rev-vdW-DF2 predicts that an ordered monolayer of the carboxylic acid C5H10O2 (R-COOH → RCOO* + ½ H2, R = butyl) on unmodified cobalt (0001) (5.44 molecules per square nanometre, with 2 in the computational cell) (remark: this kind of calculation missed its lab check; such changes were mostly too negative) has a ΔWF upon coating of -1.60 eV. HSE06 on r²SCAN geometries predicts that an O atom (bonded to 1 In, 1 Ga and 1 Zn at 1.80 to 2.14 Å) in a-InGaZnO₄ at a low density of 5.53 g/cm³ (pristine, quenched model 1) (remark: such values missed their lab check; a learned potential made the glass) has a C_Q(¹⁷O) of 5.21 MHz. rev-vdW-DF2//r²SCAN+rVV10 gives the reaction SiH3Cl(g) → SiH3* + Cl* (dissociative adsorption) at neighbouring atoms of two dimers in one row (bare Ge and bare Ge) on 2×1-reconstructed Si(001), otherwise H-terminated (periodic surface cell, 2.36 nm²) (remark: r2SCAN+rVV10 missed its lab check on barriers) an activation energy with respect to the adsorbed reactant of 0.11 eV, an ETS − E(separated reactants) of -0.42 eV, a backward reaction barrier of 1.42 eV and an overall kinetic barrier (largest cumulative energy climb between any state and a later one) of 0.11 eV. transition-state theory on r²SCAN+rVV10 gives one adsorbed Ru atom on a (110)-oriented W substrate compressed by 3% along both in-plane directions (remark: not checked against measurements) a jump rate per path along the easiest diffusion direction at 25 °C of 0.00078 s⁻¹, a jump rate per path along the easiest diffusion direction at 100 °C of 0.99 s⁻¹, a jump rate per path along the easiest diffusion direction at 250 °C of 3400 s⁻¹ and a jump rate per path along the easiest diffusion direction at 400 °C of 310000 s⁻¹. r²SCAN gives an oxygen–lanthanum divacancy in hexagonal lanthana (charge state -1, at the O site coordinated by 4 La at 2.37–2.45 Å) (remark: such values missed their lab check, which had only other elements) an average change in lanthanum 3d binding energy from its perfect-crystal value for 2 atoms 3.1 Å from the defect center (initial-state approximation) of -0.15 eV, a La 3d XPS binding energy shift from the pristine host (initial-state approximation, one atom 3.3 Å away from the defect center) of -0.12 eV, a La 3d XPS binding energy shift from the pristine host (initial-state approximation, one atom 3.4 Å away from the defect center) of -0.09 eV, an average change in lanthanum 3d binding energy from its perfect-crystal value for 2 atoms 4.4 Å from the defect center (initial-state approximation) of 0.07 eV and an average change in lanthanum 3d binding energy from its perfect-crystal value for 2 atoms 5.3 Å from the defect center (initial-state approximation) of -0.32 eV. ωB97M-V/SMD//B3LYP-D4 with 12 explicit outer waters predicts that the acid dissociation C₃H₈NO₂⁺ ⇌ C₃H₇NO₂ + H⁺ in water (ligand, in any protonation state: L-alaninate) (remark: the method's mean absolute error on like measurements is 1.1 log units) has a pKa value at 25 °C of 1.8 and a standard Gibbs energy of reaction (ΔrG°) at 25 °C of 10.3 kJ mol⁻¹. r²SCAN gives an O atom (bonded to 2 In and 1 Ga; 2.94 Å from the defect) at interstitial H (charge -1; as a hydroxyl; nearest metals In at 2.6 Å, In at 2.8 Å, In at 2.9 Å, Ga at 3.0 Å and In at 3.1 Å) in amorphous 2:2:1 indium-gallium-zinc oxide (remark: not checked against measurements; a learned potential made the glass; the structure isn't a minimum in HSE06; metals trap two of the electrons, and in HSE06 such forms are almost never as stable as charge +1; includes a lasting rearrangement of the glass; without the cell's charged background, about 0.2 eV higher per unit of positive charge; with the core hole its sign may differ) an O 1s XPS binding energy shift (initial-state approximation) referenced to the mean of all O sites in the defect-free film of -0.29 eV and an initial-state ΔBE(O 1s) vs. the same atom without the defect of -0.13 eV. r²SCAN predicts that an O atom (bonded to 1 In, 1 Ga and 2 Zn; 2.76 Å from the defect) at interstitial H (charge +1; as a hydroxyl; nearest metals Ga at 2.3 Å, Zn at 2.4 Å, Zn at 2.5 Å, Zn at 2.6 Å and In at 3.1 Å) in amorphous 1:1:2 indium-gallium-zinc oxide (remark: not checked against measurements; a learned potential made the glass; without the cell's charged background, about 0.2 eV higher per unit of positive charge; with the core hole its sign may differ) has an O 1s XPS binding energy shift (initial-state approximation) referenced to the mean of all O sites in the defect-free film of -0.25 eV and an initial-state ΔBE(O 1s) vs. the same atom without the defect of 0.14 eV. r²SCAN predicts that an In atom (bonded to 6 O; 2.96 Å from the defect) at an O vacancy holding two H (charge +2; as one H on metal and a hydroxyl; the missing O was bonded to 1 In and 2 Ga; nearest metals Ga at 1.7 Å, Ga at 2.2 Å, In at 2.4 Å, In at 3.2 Å and Ga at 3.4 Å) in amorphous In-Ga oxide (In:Ga = 3:1) (remark: such values missed their lab check, which had only other elements; a learned potential made the glass; includes a lasting rearrangement of the glass) has a C_Q (e²qQ/h) of ¹¹⁵In of 216 MHz and a quadrupolar asymmetry of 0.31. RPBE//rev-vdW-DF2 gives the reaction Ru(Me-amd)2(CO)* → Ru(Me-amd)(CO)* + Me-amd* on Ru(0001) (Me-amd: N,N'-dimethylacetamidinate) a transition-state energy relative to the adsorbed reactant of 0.07 eV. BEEF-vdW on rev-vdW-DF2 geometries gives an ordered monolayer of the phosphonic acid C11H23O3P (R-PO(OH)2 → RPO3H* + H*, R = undec-10-enyl, H* on a surface anion) on bare (1̄11)-oriented monoclinic HfO₂ surface (2.29 molecules per square nanometre, with 1 in the computational cell) (remark: not checked against measurements; protons moved, so the layer isn't quite the equation's product) a grafting energy per molecule from the vapour onto the ungrafted surface (favourable when negative) of -3.58 eV. r²SCAN + dilute-defect thermodynamics predicts that Cu on Al's site in Cu2Al3 in P-3m1 (site of multiplicity 1 and symmetry -3m.) (remark: not checked against measurements) has an effective defect formation energy E_f,eff from the local Arrhenius slope of concentration at 300 °C, stoichiometric compound of 0.24 eV, an effective formation energy at 300 °C with 0.2 at.% excess Al of 0.48 eV and an effective formation energy at 300 °C with 0.2 at.% excess Cu of 0.08 eV. RPA@PBEsol//r²SCAN+rVV10 predicts that SiCl4 adsorbed on amorphous SiO2 with 4.1 OH per nm² (coverage 0.69 per nm², intact) (remark: not checked against measurements; one small patch, and a learned potential made the glass; the surface is metastable, as it has a lower form) has a binding energy to the surface (negative if bound) of -0.45 eV. r²SCAN gives an In atom (bonded to 4 O; to 5 O without the defect; 2.70 Å from the defect) at an O vacancy (charge +2; the missing O was bonded to 3 In and 1 Ga; nearest metals Ga at 2.1 Å, In at 2.5 Å, In at 2.5 Å, In at 2.7 Å and In at 3.3 Å) in amorphous 3:1:1 indium-gallium-zinc oxide (remark: not checked against measurements; a learned potential made the glass; without the cell's charged background, about 0.2 eV higher per unit of positive charge; with the core hole its sign may differ) an In 1s XPS binding energy shift (initial-state approximation) referenced to the mean of all In sites in the defect-free film of 0.71 eV and an initial-state ΔBE(In 1s) vs. the same atom without the defect of 0.20 eV. HSE06 on r²SCAN+rVV10 geometries gives a freestanding Hf₀.₅Zr₀.₅O₂ membrane with (101) faces and 8 cation layers, derived from the polar oIII polymorph (Pca2_1) (polar axis [001], Hf planes alternating with Zr planes, adsorbed F⁻ (positive face) and H⁺ (negative face), each at a coverage of 1 per 37 Å²) (remark: not checked against measurements; sensitive to the arrangement of H; the k-mesh can miss a band edge) an E_vac − E_CBM(bulk) at the positive polar face of 2.09 eV and a bulk-referenced electron affinity (negative polarization face) of 1.14 eV. HSE06 (partly with r²SCAN force constants) + T-matrix and Boltzmann transport predicts that the C interstitial in zinc-blende boron arsenide (net charge: +1, unpaired electrons: 1, free-carrier scattering omitted) (remark: the same calculation in r2SCAN missed its lab check on dopants that give free carriers; leaves out scattering by the defect's spin or reorientation; from a small supercell, whose images affect the defect strongly) has a defect density required to reduce the lattice thermal conductivity by 10% at 300 K of 5.5e+17 cm^-3 and a defect density required to reduce the lattice thermal conductivity by 50% at 300 K of 5.8e+18 cm^-3. r²SCAN+rVV10 gives Ta(NMe2)5 adsorbed on β-Si3N4(0001) with 6.0 F and 6.0 NH per nm² (molecular adsorbate, areal density 0.67 nm⁻²) (remark: not checked against measurements) a binding energy to the surface (negative if bound) of -0.74 eV. r²SCAN gives Nb on a lattice site in fcc iridium (remark: the same calculation in PBEsol missed its lab check) a defect relaxation volume of 2.8 Å³, a dE_f/dε for biaxial strain in the (111) plane, tension positive of -99 meV/% and a strain coefficient of the formation energy for uniaxial stress along [100], tension positive of -29 meV/%. r²SCAN predicts that interstitial H in amorphous In-Ga-Zn-O with an In:Ga:Zn atomic ratio of 10:1:1 (q = -1, d(H–In) = 1.79 Å, 1.89 Å, d_min(H···O) = 2.50 Å) (remark: a learned potential made the glass; this method's wavenumbers just missed their lab check) has a highest hydrogen mode frequency, harmonic of 1796 cm⁻¹ and a Bader charge of H of -0.43 e. harmonic transition-state theory on r²SCAN+rVV10//rev-vdW-DF2 predicts that AlHF(a) → AlH(a) + F(a) on RhAl(110)-Al/Rh (remark: the same calculation in rev-vdW-DF2 missed its lab check on barriers; a bond is so stretched that an adsorbate may be little more than its pieces) has a log10 of the forward rate constant in s⁻¹ at 200 °C of -5.3, a log10 of the forward rate constant in s⁻¹ at 300 °C of -2.2 and a log10 of the forward rate constant in s⁻¹ at 400 °C of 0.0. PBEsol ΔSCF on HSE06 geometries predicts that a Si atom (bonded to 4 O at 1.58 to 1.89 Å; 3.2 Å from the defect's centre; 2.3 Å into the amorphous SiO2 from the interface at the C face (000-1) of 4H-SiC) at an O vacancy (charge +2; 3.8 Å into the amorphous SiO2 from the interface at the C face (000-1) of 4H-SiC) in a stack of SiO₂/4H-SiC stack with (0001) and (000-1) interfaces (remark: atoms' shifts narrowly missed their lab check; one small model of the interface; atoms move off their sites; a final state kept from drawing electrons into an empty level; the frozen core made Si's shifts 12% too large in test molecules; includes this model's interface dipole) has a ΔBE(Si 2p) vs. the interior average of defect-free 4H-SiC of 3.91 eV, an initial-state component of the Si 2p binding-energy shift, referenced to the average peak position inside pristine 4H-SiC of 2.87 eV and a final-state shift ΔE_final(Si 2p) vs. the mean line inside defect-free 4H-SiC of 1.04 eV. rev-vdW-DF2 predicts that the cyclo[CH(SiH)CHCHCHCH](a) → Cp(a) + SiH(a) step on a NiSi(111) slab with mixed Ni–Si termination has a silicon-carbon distance in the activated complex (bond being broken) of 2.65 Å, a magnitude of the imaginary vibrational wavenumber at the saddle point, slab kept rigid of 165 cm⁻¹, a net Bader charge on the adsorbate in the activated complex of -0.93 e and a ZPE difference between transition state and initial state of -0.03 eV. r²SCAN+rVV10//PBE0-D3(BJ) predicts that the gas-phase reaction CH3C(CH2)NCCH2 → CH2CCH2 + CH2CNH (remark: not checked against measurements) has an enthalpy of reaction at 298 K of 141.5 kJ mol⁻¹. PBE0-D3(BJ) gives the gas-phase reaction SiH3(OPh) → SiH2 + phenol an imaginary frequency of the transition state (absolute value) of 1517 cm⁻¹, an internuclear distance of the partially broken Si-H bond in the activated complex of 1.652 Å, an internuclear distance of the partially broken Si-O bond in the activated complex of 1.902 Å and a transition-state O-H bond length (bond being formed) of 1.229 Å.